{"formula": "Al1 Li1 Mg2 S4", "sg": "P3m1, #156", "xc": "r2SCAN", "volume [Å³/atom]": 19}
{"formula": "niobium pentoxide (Nb2O5)", "sg": "Pbam, #55", "xc": "r2SCAN", "energy of formation [eV/atom]": -2.9, "lab value": "Nb2O5 (phase not stated): formation enthalpy -463.2 kcal/mol, or -2.869 eV/atom (298 K)"}
{"formula": "Te2I", "sg": "Pbam", "xc": "r2SCAN+D4", "net moment [μB/atom]": 0.0}
{"formula": "B4 K1 N4", "sg": "P-6m2, #187", "xc": "r2SCAN", "least plasma energy over polarisations [eV]": 1.02, "share of sunlight that a flat surface absorbs [%]": 59, "plasmonic quality −ε1/ε2 at 532 nm": 0.00, "reflectance at 532 nm [%]": 14, "transmittance of daylight through a film 10 nm thick [%]": 92, "contrast of the reflectance between polarisations at 532 nm [points]": 42}
{"formula": "cubic perovskite cesium tin bromide", "case": "start: r²SCAN", "xc": "GW (G0W0@r2SCAN)", "calculated band gap [eV]": 1.2}
{"formula": "Ca1 O6 Sr1 Zr2", "sg": "Pmc2_1, #26", "xc": "r2SCAN", "density [g/cm³]": 5.03, "energy above competing phases [meV/atom]": 9, "cohesive energy [eV/atom]": 6.81}
{"formula": "Hg2 O7 S2", "sg": "C2/c, #15", "xc": "r2SCAN+rVV10", "volume [Å³/atom]": 15}
{"formula": "RbNa4PbSb", "sg": "R3m", "xc": "r2SCAN", "volume [Å³/atom]": 33}
{"formula": "Cl14 Po3 Zr3", "sg": "P2, #3", "xc": "HSE06 with spin-orbit coupling", "spin splitting at the conduction edge in HSE06 [meV]": 262, "linear coefficient of the conduction edge's spin splitting in HSE06 [eV Å]": 2.00, "share of Rashba's pattern in the conduction edge's spins in HSE06 [%]": 0.0, "share of the conduction edge's spins on one axis in HSE06 [%]": 100, "overall share of the conduction edge's spins on one axis in HSE06 [%]": 100, "valley splitting of the valence edge in HSE06 [meV]": 0.000}
{"formula": "K2TeI4", "sg": "P4/mmm", "xc": "HSE06", "calculated band gap [eV]": 1.6}
{"formula": "Cl2 P1 Sc1 Zr1", "sg": "P3m1, #156", "xc": "r2SCAN+rVV10, from the optical spectrum", "plasma energy of the free electrons [eV]": 3.82}
{"formula": "La1 Os2 Si2", "sg": "I4/mmm, #139", "case": "wavelength: 633, thickness: 10", "xc": "r2SCAN, from the optical spectrum", "plasma energy of the free electrons [eV]": 4.24}